Simulation summary

Crystal	Space group	System	Theory	Remark	Result
gas-phase dissociative ionization e⁻ + HfI(NMe2)3 → Hf(NMe2)3⁺ + I + 2 e⁻	-	-	B2GP-PLYP-D3(BJ)//ωB97X-D3(BJ)	not checked against measurements	thermodynamic threshold energy at 0 K 9.60 eV
anatase TiO2	-	vacant O site paired with a vacant Ti site (Va_O–Va_Ti), charge -2, atom: O with 2 Ti at 1.79 to 1.80 Å, 2.4 Å from the defect	r²SCAN	HSE06 may give another structure	QTAIM atomic charge of O in the ground state -1.05 e; O Bader charge variation ΔQ with respect to the perfect lattice 0.11 e
AlN:Lu (50 cat%), layered hexagonal structure with the layers fixed flat	-	cell and ions relaxed to zero stress, single Al24Lu24N48 SQS cell	r2SCAN+rVV10	-	mean atomic charge of Al from Bader analysis 2.49 e; mean atomic charge of Lu from Bader analysis 1.93 e; mean atomic charge of N from Bader analysis -2.21 e
regular Si-O bond near the interface of nitrided SiO2 on 4H-SiC(11-20)	-	0.7 Å into the amorphous SiO2 from interface 1, total charge 0, reaction: Si-O + H2O → Si-OH + H-O	r2SCAN+rVV10	one path at one site in one model; may include a change elsewhere in the stack; not checked against measurements	ETS − EIS 1.23 eV; reverse barrier 0.30 eV; energy of the final state relative to the initial state 0.93 eV
amorphous Si3N4 with 4.3 NH2 and 4.3 NH per nm²	-	bis(dimethylamino)dimethylsilane adsorbed, 1.16 nm² cell, gas at 10 Pa	transition-state theory on HSE06-D3(BJ)//r2SCAN+rVV10	not checked against measurements; one patch of a glass that a learned potential made; the slab has a lower form	common logarithm of the fraction of sites occupied by the intact molecule at equilibrium at 250 °C, disregarding reactions -7.2
OsO4 + BH3 → OsH(O)3(BH2O) (addition, gas phase)	-	-	ωB97X-D3(BJ)	-	entropy of reaction at 298 K and 1 bar -123.5 J/(mol K); zero-point energy correction to the reaction enthalpy 12.6 kJ mol⁻¹
monoclinic HfO2	-	C interstitial defect (C_i), net magnetization 1 μB (q = -1), 0 μB (q = -2), metastable geometry for q = -1	r²SCAN	one charge is never the lowest (negative U); this method missed its lab check	double acceptor level (2−/−) above Ev 2.65 eV; double acceptor level (2−/−) below Ec 1.93 eV
Al at the Cu(111)/Ru(0001) coincidence interface	-	solute coverage 1 atom per 0.72 nm², 13:12 coincidence cell, 16.1° rotation, Ru strained -2.7% and -2.7%	PBEsol	the same calculation in r2SCAN missed its lab check; an idealized interface, with no sites tried inside the Ru; the conductor would break within itself first	Rice-Wang change in work of separation per solute atom, solute on the Ru fracture surface (negative if embrittling) 0.72 eV
Co bulk crystal	P63/mmc	etch reaction Co(s) + 2 HCl(g) + NH3(g) → CoCl2(NH3)(g) + H2(g)	r2SCAN+rVV10	-	energy of the overall reaction per atom removed -0.33 eV
wurtzite MgO with 8 Be for Mg in 16 formula units	-	lowest arrangement found, stress-free	r2SCAN+rVV10	not checked against measurements; the rock-salt cell is probably only metastable; the rock-salt cell is far from its ideal form; the wurtzite cell's phonons weren't tested	energy relative to the rock-salt phase -248.8 meV per formula unit
F_i in a-InGaZnO4	-	fluoride site at q = -1, F–In bond lengths 2.12 and 2.12 Å, Fermi level at the CBM, referenced to ½F2	HISS	a learned potential made the glass; not checked against measurements; one site in one model	energy required to form the defect in charge state -1 -4.26 eV
isolated neutral Ni–Ge atom pair	-	ΔE = E_pair − ΣE_atom, lowest electronic state identified	scalar-relativistic Hartree-Fock	not checked against measurements	two-body interaction energy at 2 Å separation 0.994 eV